Computed values

Formula & Space group & System & Theory & Result \\
\hline
Ni4 Pd1 & - & film, in (110) orientation,, thickness ≈ 9 Å, indexed as {100} in the underlying cubic cell, Fe substituted for the outermost Pd & GGA-PBEsol & net magnetic moment μ 0.82 Bohr magnetons per atom \\
Sc4HfTiO10 & Cm & Cd substituting for Sc (site 1 of 4), 1 in 12 & N12 & calculated largest spacing between adjacent energy levels near the Fermi level 2.367 eV; calculated ε(lowest unoccupied) − ε(highest occupied) 0.728 eV \\